dissociative electron capture by gaseous BiCl2 to give BiCl + Cl⁻; B2GP-PLYP-D3(BJ)//ωB97X-D3(BJ) (remark: not checked against measurements); reaction threshold energy from thermochemistry at 0 K: -0.80 eV
formation of the CO⁺/IrH⁻ ion pair in electron collisions with free IrH(CO) molecules; r²SCAN-D4//ωB97X-D3(BJ) (remark: not checked against measurements); reaction threshold energy from thermochemistry at 0 K: 15.35 eV